Na4Si2Te5 in P-1 was studied in r2SCAN+rVV10, where its number of electrons in occupied 3p states per Si atom equals 2.5, its number of electrons in occupied 5s states per Te atom equals 1.8, its VBM-referenced center of mass of the occupied Te 5s partial DOS equals -10.35 eV, its number of electrons in occupied 5p states per Te atom equals 4.7 and its VBM-referenced center of mass of the occupied Te 5p partial DOS equals -1.68 eV.